Calculated properties

DFT-r2SCAN predicts that GaPt$_{2}$SbZr$_{2}$ (I-42d) has an E$_{f}$ of -1.15 eV/atom.
In experiments on unstrained BaO (Fm-3m), the band gap is 4.2 eV (single crystal). DFT-HSE06 gives rock-salt BaO (Fm-3m) (+2.4% biaxial strain in the (001) plane) a theoretical band gap of 3.12 eV.
DFT (LDA) gives Ba$_{2}$AlTaO$_{6}$ (barium aluminum tantalate) (P4/mmm) (remark: doubtful) an electron band mass of 0.41 mₑ.
r2SCAN+D3(BJ) predicts that Cs$_{3}$O$_{2}$S$_{2}$Ta (Imm2) has a lowest zone-centre optic mode frequency (negative when imaginary) of -72.18 cm-1, an average high-frequency dielectric constant of 2.991 and a zero-frequency electronic refractive index (directional average) of 1.729.